Q: What does r²SCAN molecular dynamics give for the Te knock-on in Sb₂Te₃ (tetradymite structure, site with 3 Sb neighbours, 140 atoms, T = 0 K, r2SCAN+rVV10 lattice, knock-on along [-1 0.34 0.66 -0.45] at 100° to the closest bond direction, path passing 1.7 Å from the Te atom 3.5 Å ahead, one run, E_PKA = 17.2 eV)?
A: The time of the highest potential energy is 199.1 fs, the distance of the struck atom from its site (at the highest potential energy) is 3.46 Å, the closest Sb-Sb approach in the cell is 3.15 Å, the closest Sb-Te approach in the cell is 2.31 Å and the closest Te-Te approach in the cell is 2.18 Å.

Task: estimate the r²SCAN molecular dynamics result for the W knock-on in WS₂ (2H stacking, CN = 6 (S), 150-atom cell, 0 K, cell parameters from r2SCAN+rVV10, launched in the [-0.32 1 -0.68 -0.47] direction, 16° off the nearest bond, miss distance 0.7 Å from the S atom 2.3 Å in front, one MD trajectory, 18.8 eV PKA).
Answer: time of the highest potential energy 128.9 fs, distance of the struck atom from its site (at the highest potential energy) 2.89 Å, closest S-S approach in the cell 2.15 Å, closest S-W approach in the cell 1.84 Å and closest W-W approach in the cell 2.50 Å